{"formula": "C₅H₄CoNO₃P", "sg": "P2₁/c, No. 14", "xc": "r2SCAN+rVV10", "average QTAIM atomic volume of N [Å³]": 13.4, "average QTAIM atomic volume of H [Å³]": 5.8, "average QTAIM atomic volume of Co [Å³]": 11.7, "average QTAIM atomic volume of C [Å³]": 10.5, "average QTAIM atomic volume of P [Å³]": 3.3, "average QTAIM atomic volume of O [Å³]": 17.3}
{"formula": "Li2AgRuCl8", "sg": "P2/m", "xc": "r2SCAN", "enthalpy of formation [eV per atom]": -1.11}
{"formula": "Pd8Zn2Al", "sg": "C2/m", "xc": "r2SCAN", "electric field gradient Vzz at Zn [×10²¹ V/m²]": -1.77, "(Vxx − Vyy)/Vzz at the Zn site": 0.03, "abs(CQ) for Zn [MHz]": 5.23, "frequency of the uppermost Zn NQR line [MHz]": 1.57, "electric field gradient Vzz at Al [×10²¹ V/m²]": -1.08, "(Vxx − Vyy)/Vzz at the Al site": 0.67}
{"formula": "LaCuTe2", "sg": "P-421m", "xc": "r2SCAN+rVV10", "energy separation ΔE to the next valence band [eV]": 0.00}
{"formula": "Na2TlGaSe4", "sg": "I-42m", "xc": "r2SCAN+rVV10", "effective mass of holes in the a–b plane [m₀]": 0.60, "hole eff. mass (c direction) [m₀]": 2.0}
{"formula": "HfZr₂Se₆", "sg": "P3̄1m, No. 162", "xc": "r2SCAN+rVV10", "bulk modulus B [GPa]": 28.8}
{"formula": "Ba₂Au₂Al₆Ge₃", "sg": "I4mm, No. 107", "xc": "r2SCAN", "N(EF) with SOC [per eV per atom]": 0.24}
{"formula": "TiFeSi", "sg": "Amm2", "xc": "r2SCAN", "L*": 78, "a*": 0.00, "yellowness (b*)": 2, "C*ab": 2}
{"formula": "HfTiMoAu", "sg": "P4mm", "xc": "r2SCAN", "remark": "metallic, and in good metals electrons carry most of the heat", "Pugh ratio (K/G)": 3.49, "longitudinal wave velocity [km s⁻¹]": 4.29, "shear sound velocity [km s⁻¹]": 1.95, "average sound velocity [km s⁻¹]": 2.20, "Debye temperature θD [K]": 252, "κph,min [W/(m·K)]": 0.68}
{"formula": "caesium magnesium phosphate (CsMgPO₄)", "sg": "P2₁/c, No. 14", "xc": "r2SCAN", "Pugh ratio (K/G)": 2.40, "longitudinal wave velocity [km s⁻¹]": 4.26, "shear sound velocity [km s⁻¹]": 2.20, "average sound velocity [km s⁻¹]": 2.47, "Debye temperature θD [K]": 285, "κph,min [W/(m·K)]": 0.73}
{"formula": "BaCa₂O₃", "sg": "P3̄m1, No. 164", "xc": "r2SCAN", "abs(CQ) for Ca [MHz]": 1.32, "frequency of the uppermost Ca NQR line [MHz]": 0.284}
{"formula": "CsCuHgS2", "sg": "P2/c", "xc": "r2SCAN+rVV10", "atomic volume [Å^3/atom]": 26.5}